Compound  Case  Method  Remark  Areal density of contacts from the film's N to the electrode's Ti [per nm²]  Shortest length of contacts from the film's N to the electrode's Ti [Å]  Mean length of contacts from the film's N to the electrode's Ti [Å]  Areal density of contacts from the film's Sc to the electrode's Ti [per nm²]  Shortest length of contacts from the film's Sc to the electrode's Ti [Å]  Mean length of contacts from the film's Sc to the electrode's Ti [Å]
a shorted capacitor of wurtzite Al0.67Sc0.33N (0001) between Ti-ended TiN(111) electrodes  8 cation planes thick, ordered alloy with zigzag chains of the rarer cation, rock-salt TiN strained to fit the film, single domain, with 1/3 N added for each outermost cation at its top interface, polarized toward the top interface, at the interface that the polarization points toward  r²SCAN+rVV10  not checked against measurements; the electrode is strained by up to 5.6%  10.9  1.95  1.97  3.6  3.08  3.08